DFT results

Rb2P3 [Fmmm], neutral vacancy on the phosphorus sublattice (site 2 of 2), supercell size: 30 atoms, chemical potential limit: P-rich | hybrid DFT (HSE06) (remark: doubtful: it includes the strain energy of another functional's geometry) | E_f: 1.84 eV
ScGe2TaO8 [I-4m2], neutral hydrogen in an interstitial position, pure-element reservoirs, 24-atom supercell | DFT-LDA (remark: doubtful: it includes the strain energy of another functional's geometry) | E_f: 1.49 eV